DFT results

* amorphous SiO₂ with 4.1×10¹⁴ OH/cm², reaction BuNH2 → C4H10N* + H* (by N-H scission, opening one of the surface's Si-O bonds; BuNH2 = butylamine), lateral cell area 1.45 nm², under 10 Pa of gas: transition-state theory on ωB97M-V//r²SCAN+rVV10 (remark: r2SCAN+rVV10 missed its lab check on sticking probabilities; one patch of a glass that a learned potential made; the product can fall back, so it assumes a further step that takes 1 s; the slab has a lower form; with estimated vibrations) log₁₀ of the net reaction rate per surface site (s⁻¹) at 150 °C, side reactions ignored -7.3, log₁₀ of the net reaction rate per surface site (s⁻¹) at 250 °C, side reactions ignored -8.4, log₁₀ of the net reaction rate per surface site (s⁻¹) at 350 °C, side reactions ignored -9.4, log₁₀ of the net reaction rate per surface site (s⁻¹) at 450 °C, side reactions ignored -10.1